crystal & symmetry & system & method & remark & result \\
\hline
rhombohedral lanthanum gallium oxide & - & point defect Nd_La, with 25% neodymium & PBEsol+SOC & - & net spin moment of the cell 2.951 μB; largest spin moment on one atom 2.789 μB; largest orbital moment on one atom, in size 1.681 μB \\
In2S3 & R-3c & As substituting for S, 1 in 18 & SCAN+rVV10 & - & net spin moment of the cell 1 μB; largest spin moment on one atom 0.304 μB \\
tetragonal hafnium dioxide & - & point defect Fe_Hf, with 6.25% iron & r²SCAN+rVV10 & - & net spin moment of the cell 4 μB; largest spin moment on one atom 3.240 μB \\
Ga4AlSb5 & Cm & neutral Ga vacancy (site 3 of 4), 30-atom cell & DFT (PBEsol) & - & net spin moment of the cell 1 μB; largest spin moment on one atom 0.096 μB \\
CN & Pnnm, #58 & point defect Se_N, substituted fraction x = 1/32 & PBEsol+SOC & - & net spin moment of the cell 1 μB; largest spin moment on one atom 0.351 μB; largest orbital moment on one atom, in size 0.001 μB \\
Mn₂Sn₃O₈ & C2/m, #12 & point defect N_O (next to 3 Sn), substituted fraction x = 1/16 & N12 & - & net spin moment of the cell 19 μB; largest spin moment on one atom 4.351 μB \\
In4Ga4As3Sb5 & Pmm2 & Sn substituting for Sb (site 2 of 5), 1 in 10 & GAM & doubtful & net spin moment of the cell 0.170 μB; largest spin moment on one atom 0.021 μB \\
Tl₂SeBr₆ & I4/m, #87 & neutral point defect Se_Br (site 1 of 2), 36-atom simulation cell & r2SCAN meta-GGA & - & net spin moment of the cell 1 μB; largest spin moment on one atom 0.461 μB \\
CuGaCl₂I₂ & P1, #1 & neutral point defect V_I (site 2 of 2), 36-atom simulation cell & PBEsol+U & - & net spin moment of the cell 1 μB; largest spin moment on one atom 0.298 μB \\
HfZrS2Se2 & P3m1 & Sb substituting for Se (site 4 of 4), 1 in 16 & rVV10 & doubtful: the moment doesn't fit the electron count, so bands are partly filled on this k-mesh & net spin moment of the cell 0.556 μB; largest spin moment on one atom 0.165 μB \\
Zn₃Ta₂O₈ & C2/c, #15 & point defect Cr_Ta, substituted fraction x = 1/4 & r²SCAN+rVV10 & - & net spin moment of the cell 1 μB; largest spin moment on one atom 0.963 μB \\
K2NaBP2 & C2/m & Ba substituting for K (6-fold site), 1 in 12 & DFT-LDA & doubtful: the moment doesn't fit the electron count, so bands are partly filled on this k-mesh & net spin moment of the cell 0.748 μB; largest spin moment on one atom 0.141 μB \\
Ga7AlP6As2 & Cmm2 & Si substituting for As, 1 in 4 & DFT-LDA & doubtful & net spin moment of the cell 0.242 μB; largest spin moment on one atom 0.035 μB \\
ordered Sn₀.₂₅Ge₀.₇₅O₂ & C2, #5 & point defect In_Ge (site 2 of 2), substituted fraction x = 1/6 & PBEsol+D3(BJ) & - & net spin moment of the cell 1 μB; largest spin moment on one atom 0.167 μB \\
In₅Ga₃Se₅S₃ & P3m1, #156 & point defect Hg_Ga (site 2 of 3), with 16.7% mercury & BEEF-vdW & doubtful & net spin moment of the cell 0.111 μB; largest spin moment on one atom 0.030 μB \\
In7GaAs5Sb3 & R3m & neutral As interstitial, 48-atom cell & r2SCAN meta-GGA & doubtful & net spin moment of the cell 0.111 μB; largest spin moment on one atom 0.035 μB \\
Ga₄Al₄NP₇ & P1, #1 & point defect Pb_Ga (site 3 of 4), substituted fraction x = 1/8 & DFT-LDA & doubtful: the moment doesn't fit the electron count, so bands are partly filled on this k-mesh & net spin moment of the cell 0.555 μB; largest spin moment on one atom 0.128 μB \\
CaSn₂O₃ & Pnma, #62 & point defect N_O (site 2 of 2), with 8.33% nitrogen & rVV10 & - & net spin moment of the cell 1 μB; largest spin moment on one atom 0.443 μB \\
SnSi2N4 & Pm & Ga substituting for Si (site 3 of 4), 1 in 8 & MS2 & - & net spin moment of the cell 1 μB; largest spin moment on one atom 0.114 μB \\
RbScGeCl₆ & P312, #149 & neutral point defect V_Cl, 27-atom simulation cell & rSCAN & - & net spin moment of the cell 1 μB; largest spin moment on one atom 0.294 μB \\
RhTeBr & - & point defect O_Br in a sheet, substituted fraction x = 1/12 & r²SCAN+D3(BJ) & - & net spin moment of the cell 1 μB; largest spin moment on one atom 0.465 μB \\
Ti₃VO₈ & P2/m, #10 & point defect Cl_O (site 4 of 4), substituted fraction x = 1/32 & r2SCAN meta-GGA & - & net spin moment of the cell 5 μB; largest spin moment on one atom 1.118 μB \\
CsRbTl₂I₄ & P2/m, #10 & neutral point defect V_Tl (site 2 of 2), 32-atom simulation cell & r²SCAN+rVV10 & - & net spin moment of the cell 1 μB; largest spin moment on one atom 0.104 μB \\
NaTl₂AlF₆ & Fm-3m, #225 & point defect Zn_Tl, substituted fraction x = 1/8 & MS-B86bl & - & net spin moment of the cell 0.999 μB; largest spin moment on one atom 0.418 μB \\
GeS2 & P42/nmc & Bi substituting for S, 1 in 16 & rVV10 & doubtful & net spin moment of the cell 0.482 μB; largest spin moment on one atom 0.153 μB \\
zinc(II) oxide & F-43m, #216 & point defect Ru_Zn, substituted fraction x = 1/16 & AK13 & doubtful: the run may have ended in a false, metastable or unconverged electronic or spin state & net spin moment of the cell 4.031 μB \\
Ba₃Y₄O₉ & R3, #146 & point defect Eu_Y (site 2 of 4), substituted fraction x = 1/8 & DFT (PBEsol) & - & net spin moment of the cell 6 μB; largest spin moment on one atom 6.006 μB \\
Ba3SeO6 & R-3 & neutral Ba vacancy (9-fold site), 30-atom cell & AM05 & - & net spin moment of the cell 2 μB; largest spin moment on one atom 0.243 μB \\
CsNa₂Bi & R-3m, #166 & neutral point defect V_Bi, 32-atom simulation cell & r2SCAN meta-GGA & doubtful & net spin moment of the cell 0.926 μB \\
Pd13Au3 & Amm2 & Fe substituting for Pd (site 1 of 7), 1 in 26 & HSE06 hybrid DFT & doubtful & net spin moment of the cell 11.86 μB \\
NaLiS & P4/nmm & Pb substituting for Na, 12.5% Pb & r²SCAN+rVV10 & - & net spin moment of the cell 1 μB; largest spin moment on one atom 0.308 μB \\
dimagnesium silicate & P-3m1, #164 & point defect Pt_Mg (site 2 of 2), with 25% platinum & MS-B86bl & - & net spin moment of the cell 2 μB; largest spin moment on one atom 1.305 μB \\